Crystal & Space group & Case & Theory & Remark & Hall carrier concentration n$_H$ at 295 K (from the magnitude of the mean R$_H$) [×10²² cm⁻³] & Hall mobility per nanometre of carrier mean free path (T = 295 K) [cm²/(V s)] \\
\hline
LaIr4B4 & P42/n & r2SCAN structure & PBEsol + Boltzmann transport with a constant mean free path & the same calculation in r2SCAN missed its lab check; so anisotropic that a polycrystal's value can lie far from the mean & 0.702 & 3.05 \\
trigonal PtTe$_2$ & No. 164 & crystal structure from r2SCAN & HSE06 + Boltzmann transport with a constant mean free path & the same calculation in r2SCAN missed its lab check; without dispersion, so weakly bound layers or chains may lie too far apart & 0.475 & 4.85 \\
hexagonal Ba$_5$Ga$_5$Pb & No. 187 & crystal structure from r2SCAN & LAK + Boltzmann transport with a constant mean free path & the same calculation in r2SCAN missed its lab check; may not be converged & 0.722 & 2.32 \\
orthorhombic CaSn & No. 63 & r²SCAN geometry, c < a < b setting & r²SCAN with spin–orbit coupling + Boltzmann transport with a constant mean free path & the same calculation in r2SCAN missed its lab check & 0.849 & 2.30 \\
orthorhombic YRuSi & No. 62 & r2SCAN-optimized geometry with lattice parameters b < a < c & PBEsol + Boltzmann transport with a constant mean free path & the same calculation in r2SCAN missed its lab check; so anisotropic that a polycrystal's value can lie far from the mean & 1.08 & 3.43 \\
hexagonal LaPdHg & No. 189 & crystal structure from r2SCAN & r²SCAN + Boltzmann transport with a constant mean free path & this method missed its lab check; the bands' parts of the mean Hall coefficient nearly cancel, so unequal scattering could change even its sign & 8.80 & 0.408 \\
Mo$_5$SiB$_2$ (T2) & - & crystal structure from r2SCAN & HSE06 + Boltzmann transport with a constant mean free path & the same calculation in r2SCAN missed its lab check & 20.4 & 0.295 \\
hexagonal TiReSi & No. 189 & crystal structure from r2SCAN & PBEsol + Boltzmann transport with a constant mean free path & the same calculation in r2SCAN missed its lab check; so anisotropic that a polycrystal's value can lie far from the mean & 0.349 & 5.00 \\